Simulation summary

Calculations on SiH₂Cl₂* → SiHCl₂* + H* on Ni/Si-terminated NiSi(111) with 8.6 preadsorbed CO per nm² (supercell area of 1.16 nm²) with harmonic transition-state theory on RPBE//rev-vdW-DF2 (remark: the surface itself rearranges; the barrier may be too high, as the path starts above the reactants' lowest state; the reactant is unbound in this method, so this means little) yield a log10 of the forward rate constant in s⁻¹ (200 °C) of -8.3, a log10 of the forward rate constant in s⁻¹ (300 °C) of -4.8 and a log10 of the forward rate constant in s⁻¹ (400 °C) of -2.4.
Calculations on the band of the O-H stretch of weakly hydrogen-bonded OH bonded to Si (2 modes per cell) at the reacting site before the step O-HfCl3* + H2O2 → O-HfCl2(OOH)* + HCl (earlier: HfCl4 binds at O-H and loses Cl as HCl) on α-cristobalite SiO2(101) with 4.9 single silanols per nm² (1.6 nm² cell) with r²SCAN+rVV10 (remark: such values missed their lab check in r2SCAN+rVV10; rough for a hydrogen-bonded group) yield an anharmonic wavenumber (Morse estimate) of 3589 cm-1.